DFT results

With HSE06 hybrid DFT, we obtain for Cr on La's site in hexagonal La2O3 (P-3m1) (net spin 3 μB at charge 0 and 4 μB at charge -1) (remark: one vibration describes it poorly; such values missed their lab check) a Huang Rhys factor (charge 0, from the geometry of charge -1) of 45, an effective phonon energy (charge 0, along the 0/-1 configuration coordinate) of 35 meV, a Huang Rhys factor (charge -1, from the geometry of charge 0) of 74 and an effective phonon energy (charge -1, along the 0/-1 configuration coordinate) of 24 meV.
With HISS, we obtain for the W interstitial (Wᵢ) in sapphire (aluminium oxide) (spin-polarized, total moment 0 μB at charge state 0 and 1 μB at charge state -1) (remark: a lower electronic state was found; one charge is never the lowest (negative U); one vibration describes it poorly; such values missed their lab check) a Huang Rhys factor (charge 0, from the geometry of charge -1) of 67, an effective phonon energy (charge 0, along the 0/-1 configuration coordinate) of 44 meV, an effective phonon energy (charge -1, along the 0/-1 configuration coordinate) of 55 meV and an emission width at 0 K (hole capture at charge -1) of 0.51 eV.
Calculations on the vacancy-N pair (VGa–NO) in β-gallia (CN(Ga site) = 4 O at 1.84 Å on average, CN(O site) = 3 Ga at 1.87 Å on average, total moment 0 μ_B in the -2 charge state and 1 μ_B in the -3 charge state) with DD-r²SCAN (remark: one charge is never the lowest (negative U); a lower electronic state was found; the pair isn't bound at some charges; one vibration describes it poorly; such values missed their lab check) yield a Huang Rhys factor (charge -2, from the geometry of charge -3) of 35, an effective phonon energy (charge -2, along the -2/-3 configuration coordinate) of 62 meV and an effective phonon energy (charge -3, along the -2/-3 configuration coordinate) of 33 meV.
Calculations on the H interstitial (Hᵢ) in zinc-blende aluminium arsenide (spin-polarized, total moment 0 μB at charge state +1 and 1 μB at charge state 0) with HISS (remark: one charge is never the lowest (negative U); one vibration describes it poorly; such values missed their lab check) yield a Huang Rhys factor (charge +1, from the geometry of charge 0) of 65, an effective phonon energy (charge +1, along the +1/0 configuration coordinate) of 30 meV and an effective phonon energy (charge 0, along the +1/0 configuration coordinate) of 32 meV.
Calculations on the F-Mg pair (Fᵢ–Mg_Si) in 4H-carborundum (h configuration on the Si sublattice, M(q = -1) = 0 μ_B, M(q = -2) = 1 μ_B, with the q = -1 state metastable) with r2SCAN meta-GGA (remark: a lower electronic state was found; one charge is never the lowest (negative U); one vibration describes it poorly; such values missed their lab check) yield a Huang Rhys factor (charge -1, from the geometry of charge -2) of 25, an effective phonon energy (charge -1, along the -1/-2 configuration coordinate) of 41 meV and an effective phonon energy (charge -2, along the -1/-2 configuration coordinate) of 48 meV.
Calculations on As substituting for O (AsO) in wurtzite zinc(II) oxide (net spin moment: 0 μB for charge +5, 1 μB for charge +4, metastable defect configuration for charge +5) with HISS (remark: it has rearranged away from the named sites; one charge is never the lowest (negative U); the same atoms are lower as another defect; an unsure charge correction; one vibration describes it poorly; from an extrapolated curve; such values missed their lab check) yield a Huang Rhys factor (charge +4, from the geometry of charge +5) of 110.
Calculations on the O-H pair (Oᵢ–Hᵢ) in zinc-blende GeSi (F4̄3m) (ordered alloy, total magnetic moment 0 μB for q = +1 and 1 μB for q = 0, metastable configuration for q = +1) with HISS (remark: one charge is never the lowest (negative U); one vibration describes it poorly; such values missed their lab check) yield a Huang Rhys factor (charge +1, from the geometry of charge 0) of 20, an effective phonon energy (charge +1, along the +1/0 configuration coordinate) of 44 meV, a Huang Rhys factor (charge 0, from the geometry of charge +1) of 5.2, an effective phonon energy (charge 0, along the +1/0 configuration coordinate) of 49 meV and an emission width at 0 K (electron capture at charge +1) of 0.04 eV.
Calculations on Ni substituting for Zr (NiZr) in baddeleyite (zirconium oxide) (spin-polarized, total moment 2 μB at charge state -2 and 1 μB at charge state -3) with HSE06 hybrid DFT (remark: one vibration describes it poorly; such values missed their lab check) yield a Huang Rhys factor (charge -2, from the geometry of charge -3) of 54, an effective phonon energy (charge -2, along the -2/-3 configuration coordinate) of 24 meV and an effective phonon energy (charge -3, along the -2/-3 configuration coordinate) of 18 meV.
With HISS, we obtain for Mg on Si's site next to a vacancy of O in α-quartz SiO2 (P3221) (net spin 0 μB at charge +2 and 1 μB at charge +1, in a metastable form at charge +1) (remark: it has rearranged away from the named sites; a lower electronic state was found; an unsure charge correction; one vibration describes it poorly; such values missed their lab check) a Huang Rhys factor (charge +2, from the geometry of charge +1) of 86, an effective phonon energy (charge +2, along the +2/+1 configuration coordinate) of 50 meV, a Huang Rhys factor (charge +1, from the geometry of charge +2) of 270 and an effective phonon energy (charge +1, along the +2/+1 configuration coordinate) of 19 meV.
With HISS, we obtain for C on O's site next to Si on Hf's site in monoclinic HfO2 (P21/c) (on the O site with 4 Hf neighbours at a mean 2.20 Å, net spin 0 μB at charge 0 and 1 μB at charge -1) (remark: it has rearranged away from the named sites; one charge is never the lowest (negative U); a lower electronic state was found; one vibration describes it poorly; such values missed their lab check) a Huang Rhys factor (charge 0, from the geometry of charge -1) of 40, an effective phonon energy (charge 0, along the 0/-1 configuration coordinate) of 51 meV and an effective phonon energy (charge -1, along the 0/-1 configuration coordinate) of 37 meV.